Calculated properties

Calculations on the neutral Se_S defect in HfSSe in P2_1/m (24-atom supercell, referenced to the pure elements) with r2SCAN+D3(BJ) yield a defect formation energy of 0.50 eV.

With r²SCAN, we obtain for the neutral Va_S defect (site 1 of 6) in HfNbSnS6 in P3m1 (36-atom supercell, referenced to the pure elements) (remark: doubtful: it includes the strain energy of another functional's geometry) a defect formation energy of 1.82 eV.

Calculations on the neutral Va_Se defect (site 3 of 3) in ordered WSe1.5Te0.5 in P3m1 (24-atom supercell, referenced to the pure elements) with rev-vdW-DF2 yield a defect formation energy of 3.37 eV.

Calculations on the neutral Cr_i defect in Cr2O3 in R-3c (in the chromium-rich limit, using a cell of 40 atoms) with rSCAN (remark: doubtful: it includes the strain energy of another functional's geometry) yield a defect formation energy of 5.27 eV.

Calculations on the neutral Va_P defect in CaCuP in P6_3/mmc (24-atom supercell, referenced to the pure elements) with PET-OMAD-S (machine-learned potential) yield a defect formation energy of 3.79 eV.

Calculations on the neutral H_i defect in ordered Sn0.0625Ge0.8125Si0.125 in P3m1 (64-atom supercell, referenced to the pure elements) with PBE yield a defect formation energy of 1.19 eV.

With MACE-MPA-0+D3(BJ) (machine-learned potential), we obtain for the neutral Va_Zn defect (next to 4 Se) in ordered Cd0.25Zn0.75S0.5Se0.5 in P3m1 (32-atom supercell, referenced to the pure elements) a defect formation energy of 2.72 eV.

Calculations on a neutral Na vacancy (site 3 of 3) in Na5AgF6 in P2/m (24-atom cell, from the pure elements) with WC (remark: doubtful: it includes the strain energy of another functional's geometry) yield a defect formation energy of 4.39 eV.

With r²SCAN, we obtain for the neutral Si_i defect in 2H-Si (36-atom supercell, referenced to the pure elements) a defect formation energy of 3.94 eV.

Calculations on the neutral O_i defect in ordered W0.5Mo0.5Se2 in P-6m2 (24-atom supercell, referenced to the pure elements) with PBE (remark: doubtful: it includes the strain energy of another functional's geometry) yield a defect formation energy of 1.37 eV.

Calculations on the neutral Li_i defect in Ba2LaTaO6 in R-3 (30-atom supercell, referenced to the pure elements) with r2SCAN+D3(BJ) yield a defect formation energy of 1.86 eV.

Calculations on the neutral Ge_Sc defect in Sc2Ge2Te5 in P-3m1 (36-atom supercell, referenced to the pure elements) with LDA (remark: doubtful: it includes the strain energy of another functional's geometry) yield a defect formation energy of 2.86 eV.

With PBE, we obtain for a neutral Ga interstitial in InGaAl2O6 in R3 (40-atom cell, from the pure elements) a defect formation energy of 6.83 eV.

Calculations on the neutral Va_N defect in Cs2FeCdC6N6 in Fm-3m (32-atom supercell, referenced to the pure elements) with PBE yield a defect formation energy of 4.74 eV.

Calculations on a neutral Te vacancy in wurtzite MgTe in P63mc (36-atom cell, Te-rich) with PBE+D3(BJ) (remark: doubtful: it includes the strain energy of another functional's geometry) yield a defect formation energy of 3.85 eV.

Calculations on the neutral Va_As defect (site 4 of 4) in ordered In0.8Al0.2As0.8Sb0.2 in Cm (30-atom supercell, referenced to the pure elements) with PBEsol yield a defect formation energy of 2.28 eV.

Calculations on the neutral Ga_As defect (next to 2 Ga and 2 In) in In2GaAs3 in Cm ((001) biaxial strain ε = -1%, 30-atom cell, relative to the pure elements) with LDA (remark: doubtful: it includes the strain energy of another functional's geometry) yield a defect formation energy of 1.57 eV.

With PBE, we obtain for the neutral Va_Ru defect in marcasite-type RuSb2 in Pnnm (in the antimony-rich limit, using a cell of 24 atoms) (remark: doubtful: it includes the strain energy of another functional's geometry) a defect formation energy of 1.07 eV.

Calculations on the neutral H_i defect in ordered WS1.5Se0.5 in P3m1 (24-atom supercell, referenced to the pure elements) with PBE+rVV10L (remark: doubtful: it includes the strain energy of another functional's geometry) yield a defect formation energy of 1.39 eV.

With r²SCAN, we obtain for the neutral Va_Sc defect (site 2 of 2) in ordered ScZnIn0.5Ga0.5O4 in Cm (28-atom supercell, referenced to the pure elements) (remark: doubtful: it includes the strain energy of another functional's geometry) a defect formation energy of 12.27 eV.

Calculations on the neutral S_Se defect in Hg3Zn2CdS3Se3 in P31m (36-atom supercell, referenced to the pure elements) with r2SCAN+SOC (remark: doubtful: it includes the strain energy of another functional's geometry) yield a defect formation energy of -0.09 eV.

Calculations on the neutral Va_Sn defect in ordered Sn0.5Si0.5O2 in Cmmm (24-atom supercell, referenced to the pure elements) with PBEsol (remark: doubtful) yield a defect formation energy of 9.42 eV.

With r²SCAN, we obtain for a neutral Se interstitial in InGa3Se4 in P3m1 (32-atom cell, from the pure elements) (remark: doubtful: it includes the strain energy of another functional's geometry) a defect formation energy of 0.67 eV.

Calculations on the neutral Va_Hf defect (next to 1 C and 1 N) in Hf6Al2CN in C2/m (30-atom supercell, referenced to the pure elements) with MACE-MPA-0 (machine-learned potential) yield a defect formation energy of 3.42 eV.